HSE06 predicts that RbLaW2O8 in P4/nnc has a calculated band gap E_g of 6.14 eV.
HSE06 gives CuGaBr4 in I-4 a calculated band gap E_g of 3.43 eV.
HSE06 predicts that orthorhombic SrB2C4 in Amm2 has a calculated band gap E_g of 0.22 eV.
HSE06 gives Li3ZnInGe2 in R3m a calculated band gap E_g of 0.22 eV.